Computed values

Task: estimate the DFT (r2SCAN) result for migration of the boron interstitial in Ta$_{2}$N [P$\bar{3}$1m] (at the highest saddle for diffusion within (001) from the kick-out minimum (B in the N site), B 6-fold coordinated by Ta).
Answer: energy ħω of the lower of the two B modes transverse to the diffusion path (frozen lattice) 64 meV and vibrational quantum of B for the higher of two modes orthogonal to the reaction coordinate (rigid host) 128 meV

Q: What does DFT (r2SCAN) give for interstitial B in WC [P-6m2] (most stable site, B next to 3 C)?
A: The energy quantum of the softest of the three localised boron vibrations with the host held fixed is 86 meV, the ħω_2 of B in the frozen host (ω$_{1}$ ≤ ω$_{2}$ ≤ ω$_{3}$) is 93 meV and the highest vibrational mode energy ħω of B (host atoms fixed) is 93 meV.